Q: What does HLE17 give for triclinic CuWO4 (space group P-1) (on the r2SCAN structure)?
A: The calculated direct gap Eg^dir is 1.17 eV.